DFT results

We ran r²SCAN on PtAlMo<sub>6</sub> (#115) (2/2 superlattice) and found that its E<sub>form</sub> is -0.17 eV atom⁻¹.
When antifluorite Mg<sub>2</sub>C is calculated with mBJ, the median energy of optical transitions is 5.150 eV.
We ran PET-OMat-S (machine-learned potential) on BiGaInCoLa (#25) (2/2 superlattice) and found that its B<sub>0</sub> is 60 GPa.
When Ga<sub>2</sub>AlIr<sub>2</sub>La<sub>2</sub> (#8) is calculated with MACE-MPA-0 (machine-learned potential), the E<sub>form</sub> is -0.75 eV atom⁻¹.